Calculated properties

r2SCAN predicts that SrScO(AsO4) [C2/c] has a specific heat at constant volume at 298 K of 0.524 J g⁻¹ K⁻¹.
r2SCAN predicts that Cs2KCuF6 double perovskite has a specific heat at constant volume at 298 K of 0.463 J g⁻¹ K⁻¹.